Computed values

rev-vdW-DF2 on r²SCAN+rVV10 geometries predicts that the reaction Si-CH3 + HBr → Si-Br + CH4 of one molecule with one Si-CH3 bond in organosilicate glass (SiCOH) with CH3/Si = 2/3 (Si27C18O45H54 model) (for one 1.85 Å Si–C bond selected for low product energy, attacked Si coordinated by 3 O and 1 C, leaving C by 3 H and 1 Si, at 111°, 111° and 111° to the breaking bond) (remark: barely checked against measurements; the glass is a bond-switching model; probably about 0.2 eV too low, to judge by coupled cluster on molecules) has a transition-state energy (relative to the free gas and the empty glass) of 1.49 eV and an activation barrier (from the molecule's lowest state beside the bond) of 1.57 eV.

r²SCAN+rVV10 gives the reaction Mo(CO)5* + H2 → Mo(CO)4(H2)* + CO on amorphous Ta2O5 with 4.7 OH per nm², carrying the product of Mo(CO)6 → Mo(CO)5* + CO (1.27 nm² cell) (remark: not checked against measurements; one patch of a glass that a learned potential made; the ligand could probably leave far faster unaided; the reference surface relaxed to a lower form; the saddle may be that of another motion; the slab has a lower form) a transition-state energy (relative to the separated reactants) of 0.95 eV.

rev-vdW-DF2//r²SCAN+rVV10 gives the reaction Ru(EtCp)2 → C14H17Ru* + H* (by C-H scission; Ru(EtCp)2 = bis(ethylcyclopentadienyl)ruthenium) at a full inhibitor layer of diethyl sulfide (bound by Et2S → C2H5S* + C2H5*; 2.5 per nm²), less one molecule per cell, on bare Ru(0001) (1.57 nm² cell) (remark: not checked against measurements; an unconfirmed saddle; the inhibitors move aside, over an unknown barrier) a transition-state energy (relative to the separated reactants) of -0.07 eV, an activation barrier (from the adsorbed state) of 0.61 eV and a shift of the transition-state energy by the inhibitor (inhibited less uninhibited surface, each at its best site) of 1.77 eV.

optB88-vdW//r²SCAN+rVV10 gives the reaction Ru(tmm)(CO)3 → Ru(tmm)(CO)2* + CO* (Ru(tmm)(CO)3 = tricarbonyl(trimethylenemethane)ruthenium) at a full inhibitor layer of pyridine (bound by pyridine → C5H4N* + H*; 3.8 per nm²), less one molecule per cell, on bare TiSi2 (C54) (001) (surface cell area 1.57 nm²) (remark: not checked against measurements; the slab has a lower form; the top may be a constrained point on the way into the layer) a transition-state energy (relative to the separated reactants) of 1.65 eV and a shift of the transition-state energy by the inhibitor (inhibited less uninhibited surface, each at its best site) of 3.83 eV.

optB88-vdW//r²SCAN+rVV10 predicts that the reaction [C2H3O2]* + Hf(NO3)4 → NO3* + [C2H3O2]Hf(NO3)3 at a full inhibitor layer of acetic acid (bound by AcOH + OH* → C2H3O2* + H2O; 3.4 per nm²), less one molecule per cell, on amorphous SiO2 surface bearing 4.1 OH groups per nm² (surface cell area 1.45 nm²) (remark: not checked against measurements; one patch of a glass that a learned potential made; the slab has a lower form) has a transition-state energy (relative to the separated reactants) of 0.45 eV, an activation barrier (from the adsorbed state) of 1.95 eV, a reaction energy (from the separated reactants to the adsorbed products) of -0.61 eV and a reaction energy (from the separated reactants to the separated products) of 0.18 eV.

ωB97M-V//r²SCAN+rVV10 gives the reaction O-H* + HfCp2Cl2 → O-Hf(C5H5)Cl2* + CpH (HfCp2Cl2 = dichlorobis(cyclopentadienyl)hafnium) at a full inhibitor layer of bis(dimethylamino)dimethylsilane (bound by SiMe2(NMe2)2 + H* → SiC4H12N* + C2H7N; 1.7 per nm²), less one molecule per cell, on amorphous HfO2 with 6.7 OH per nm² (1.19 nm² cell) (remark: not checked against measurements; from a constrained structure, not a true saddle; one patch of a glass that a learned potential made) a transition-state energy (relative to the separated reactants) of 0.90 eV, an activation barrier (from the adsorbed state) of 2.36 eV and a shift of the transition-state energy by the inhibitor (inhibited less uninhibited surface, each at its best site) of 1.56 eV.

r²SCAN+rVV10 predicts that the reaction B-N + HF → B-F + H-N of one molecule with one B-N bond in SiBCN (amorphous, 8 at% H, model formula Si28B24N54C8H10) (lowest value found among bonds of this type) (remark: barely checked against measurements; the glass is a bond-switching model; this glass's gap and easiest reactions may be those of defects; probably about 0.2 eV too low, to judge by coupled cluster on molecules; the molecule may have easier ways to react; the attacked bond doesn't fully break) has a transition-state energy (relative to the free gas and the empty glass) of -0.62 eV.

r²SCAN+rVV10 gives the reaction Mo(NtBu)2(NMe2)2 → Mo(NtBu)2(NMe2)* + NMe2* (Mo(NtBu)2(NMe2)2 = bis(tert-butylimido)bis(dimethylamido)molybdenum) at a full inhibitor layer of acetylacetone (enol) (bound by Hacac → C5H7O2* + ½ H2; 3.4 per nm²), less one molecule per cell, on pristine (100) surface of TiN (surface cell area 1.78 nm²) (remark: not checked against measurements; an unconfirmed saddle) a transition-state energy (relative to the separated reactants) of 1.62 eV, an activation barrier (from the adsorbed state) of 2.46 eV and a shift of the transition-state energy by the inhibitor (inhibited less uninhibited surface, each at its best site) of 4.64 eV.

optB88-vdW//r²SCAN+rVV10 predicts that the reaction Hf(OiPr)4 → Hf(OiPr)3* + OiPr* (Hf(OiPr)4 = tetraisopropoxohafnium) on amorphous Al2O3 surface bearing 7.2 OH groups per nm² (surface cell area 2.22 nm²) (remark: r2SCAN+rVV10 missed its lab check on barriers; a higher saddle may lie on the way; an unconfirmed saddle; one patch of a glass that a learned potential made; other bonds change too; the saddle may be that of another motion; the slab has a lower form) has a transition-state energy (relative to the separated reactants) of -2.68 eV.

optB88-vdW//r²SCAN+rVV10 predicts that the reaction O-H* + HfCl4 → O-HfCl3* + HCl at a full inhibitor layer of (dimethylamino)trimethylsilane (bound by SiMe3(NMe2) + H* → SiC3H9* + C2H7N; 2.0 per nm²) on β-Si3N4(0001) slab carrying 6.0 OH and 6.0 NH surface groups per nm² (surface cell area 1.50 nm²) (remark: not checked against measurements; from a constrained structure, not a true saddle; the slab has a lower form) has a transition-state energy (relative to the separated reactants) of 0.84 eV, an activation barrier (from the adsorbed state) of 1.28 eV and a shift of the transition-state energy by the inhibitor (inhibited less uninhibited surface, each at its best site) of 0.77 eV.

r²SCAN+rVV10 predicts that the reaction MoO2Br2 → MoO2Br* + Br* on bare Cu(111) slab (surface cell area 0.88 nm²) (remark: this method missed its lab check on barriers; a structure isn't fully relaxed; an unconfirmed saddle) has a transition-state energy (relative to the separated reactants) of -1.74 eV.

rev-vdW-DF2 on r²SCAN+rVV10 geometries gives the reaction Si-N + CH3OH → Si-OCH3 + H-N of one molecule with one Si-N bond in a-SiCN:H with 39 at.% H (modeled as Si36N22C28H54) (lowest value found among bonds of this type) (remark: barely checked against measurements; the glass is a bond-switching model; probably about 0.2 eV too low, to judge by coupled cluster on molecules; the attacked bond doesn't fully break) a transition-state energy (relative to the free gas and the empty glass) of 0.39 eV.